First-principles data

Ba9 Ge4 O1 in I4/m, #87 | r2SCAN + SOC (remark: The undoped crystal's own electrons and holes change the coefficient by 10 μV/K or more up to 10¹⁸ per cm³ at 300 K, up to 10²⁰ at 600 K and up to 10²⁰ at 900 K, and the second set's often at heavier doping and lower temperature too. Those values, of which some even have their sign reversed, hang on the gap, and on giving electrons and holes the same relaxation time. r2SCAN usually makes a gap too narrow. HSE06 gives these bands a gap of 0.39 eV) | undoped carriers of each sign (300 K): 4.7e+16 per cm³ | undoped carriers of each sign (600 K): 5.1e+18 per cm³ | undoped carriers of each sign (900 K): 3.7e+19 per cm³
Ca1 Ir1 O6 Sr3 in R-3c, #167 | r2SCAN meta-GGA (remark: without LO-TO splitting) | top optical phonon: 614 cm-1
B9 Ba3 In1 O18 in P6_3/m, #176, p-type carriers | HSE06 + SOC | highest power factor over relaxation time (300 K): 8.7 ×10¹⁰ W/(m K² s) | highest power factor over relaxation time (600 K): 12 ×10¹⁰ W/(m K² s) | highest power factor over relaxation time (900 K): 14 ×10¹⁰ W/(m K² s)
chalcopyrite LiAlTe2 | r2SCAN and r2SCAN+rVV10 | static permittivity: 7.6
Ba3 O6 W1 in P-1, #2, n-type carriers | r2SCAN + SOC | Seebeck coefficient at 900 K (doping 1e+18 per cm³): -715 μV/K | Seebeck coefficient at 900 K (doping 1e+19 per cm³): -517 μV/K | Seebeck coefficient at 900 K (doping 1e+20 per cm³): -321 μV/K | Seebeck coefficient at 900 K (doping 1e+21 per cm³): -138 μV/K
Mg2 O8 Ti3 in P6_3mc, #186, n-type carriers | HSE06 + SOC | Seebeck coefficient at 600 K (doping 1e+18 per cm³): -804 μV/K | Seebeck coefficient at 600 K (doping 1e+19 per cm³): -606 μV/K | Seebeck coefficient at 600 K (doping 1e+20 per cm³): -408 μV/K | Seebeck coefficient at 600 K (doping 1e+21 per cm³): -211 μV/K
O4 Sr3 Zn1 in Cmmm, #65, p-type carriers | r2SCAN + SOC | Seebeck coefficient at 900 K (doping 1e+18 per cm³): 849 μV/K | Seebeck coefficient at 900 K (doping 1e+19 per cm³): 651 μV/K | Seebeck coefficient at 900 K (doping 1e+20 per cm³): 453 μV/K | Seebeck coefficient at 900 K (doping 1e+21 per cm³): 260 μV/K
Cu1 N7 P4 in Pmn2_1, #31, p-type carriers | HSE06 + SOC | Seebeck coefficient at 300 K (doping 1e+18 per cm³): 715 μV/K | Seebeck coefficient at 300 K (doping 1e+19 per cm³): 517 μV/K | Seebeck coefficient at 300 K (doping 1e+20 per cm³): 319 μV/K | Seebeck coefficient at 300 K (doping 1e+21 per cm³): 126 μV/K
NH4Gd(C2O4)2·H2O in P2/c, #13 | r2SCAN+rVV10 | isochoric specific heat at 298 K: 0.731 J/(g K)
Br1 H1 O1 Rb2 in P2_1/m, #11, n-type carriers | HSE06 + SOC | Seebeck coefficient at 600 K (doping 1e+18 per cm³): -465 μV/K | Seebeck coefficient at 600 K (doping 1e+19 per cm³): -270 μV/K | Seebeck coefficient at 600 K (doping 1e+20 per cm³): -104 μV/K
rhombohedral Ni3C | r2SCAN meta-GGA | root mean square Fermi speed: 0.27 ×10⁶ m/s | coupling weighted logarithmic mean phonon energy: 20 meV | coupling weighted root mean square phonon energy: 31 meV | lambda times mean square phonon energy: 340 meV² | phonon energy below which half of lambda lies: 18 meV | highest phonon energy: 87 meV
As1 Se2 in C2, #5, p-type carriers | HSE06 + SOC | Seebeck coefficient at 300 K (doping 1e+18 per cm³): 524 μV/K | Seebeck coefficient at 300 K (doping 1e+19 per cm³): 327 μV/K | Seebeck coefficient at 300 K (doping 1e+20 per cm³): 143 μV/K | Seebeck coefficient at 300 K (doping 1e+21 per cm³): 41 μV/K
Ga2 Mg2 S3 Se2 in P-3m1, #164, n-type carriers | HSE06 + SOC | Seebeck coefficient at 600 K (doping 1e+18 per cm³): -394 μV/K | Seebeck coefficient at 600 K (doping 1e+19 per cm³): -209 μV/K | Seebeck coefficient at 600 K (doping 1e+20 per cm³): -107 μV/K
Cs2TcF6 in P-3m1, at 300 K | r2SCAN meta-GGA | lattice thermal conductivity within one 100 nm grain (a): 1.0 W/(m K) | lattice thermal conductivity within one 100 nm grain (b): 1.0 W/(m K) | lattice thermal conductivity within one 100 nm grain (c): 0.74 W/(m K)
Cu3 Ni1 in Pm-3m, #221, Ni 2p core electrons, reference: NiAl, in space group 221 | r2SCAN meta-GGA | binding energy from the Fermi level: 851.69 eV | binding energy shift: -1.11 eV | initial state part of the shift: -0.89 eV | screening part of the shift: -0.22 eV
Ag1 In1 Sn1 Te4 in I-4, #82 | r2SCAN and r2SCAN+rVV10 | static permittivity: 13.3